Simulation summary

DFT-LDA gives hexagonal Bi$_5$La$_3$Li (space group #193) a magnetic moment of 0.0 μB/atom. DFT (r2SCAN) gives tetragonal Hg$_5$Cu$_7$Rb$_{10}$Te$_{20}$ (space group #115) a magnetic moment of 0.0 μB/atom. DFT (r2SCAN) predicts that rhombohedral Ta$_2$N$_3$ (space group #167) has a magnetic moment of 0.0 μB/atom. DFT (r2SCAN) gives tetragonal Sn$_2$CaSrS$_4$ (space group #99) a magnetic moment of 0.0 μB/atom. HSE06+D3 predicts that delafossite AgTaN2 (space group R-3m) has a magnetic moment of 0.0 μB/atom. DFT (PBEsol) predicts that NaBaIrH6 (space group F-43m) has a magnetic moment of 0.0 μB/atom. DFT (r2SCAN) predicts that tetragonal Tl$_2$Mg$_4$CaGe (space group #123) has a magnetic moment of 0.0 μB/atom. DFT (r2SCAN) gives tetragonal Pt$_2$Sc$_5$Sb (space group #140) a magnetic moment of 0.0 μB/atom.